Computed values

## tetragonal TlInTe2 [I4/mcm]
r²SCAN results
remark: without LO-TO splitting
highest Γ-point phonon frequency: 186 cm-1

## AsTe2O6F [Pmn21]
r2SCAN+D4 results
remark: without LO-TO splitting
highest Γ-point phonon frequency: 900 cm-1

## Ti(SCN)2Cl2 [P-1]
r2SCAN+D4 results
remark: without LO-TO splitting
highest Γ-point phonon frequency: 2082 cm-1

## PbO [Ibam]
r²SCAN results
remark: without LO-TO splitting
highest Γ-point phonon frequency: 462 cm-1

## Na2CuSbS4 [I-42m]
r²SCAN results
remark: without LO-TO splitting
highest Γ-point phonon frequency: 381 cm-1

## SrMg2In2N4 [Cm]
r²SCAN results
remark: without LO-TO splitting
highest Γ-point phonon frequency: 672 cm-1

## ZrSnTe4 [Cmc21]
r2SCAN+rVV10 results
remark: without LO-TO splitting
highest Γ-point phonon frequency: 224 cm-1

## NaSrBO3 [Pnma]
HSE results
remark: without LO-TO splitting
highest Γ-point phonon frequency: 1348 cm-1

## ScP3O8F2 [P1]
r²SCAN results
remark: without LO-TO splitting
highest Γ-point phonon frequency: 1243 cm-1

## Cs2K8U5O20 [I4/mmm]
r2SCAN+rVV10 results
remark: without LO-TO splitting
highest Γ-point phonon frequency: 785 cm-1

## CsCuTe [P63/mmc]
r2SCAN+rVV10 results
remark: without LO-TO splitting
highest Γ-point phonon frequency: 174 cm-1

## SrNb2O6 [P21/c]
r²SCAN results
remark: without LO-TO splitting
highest Γ-point phonon frequency: 889 cm-1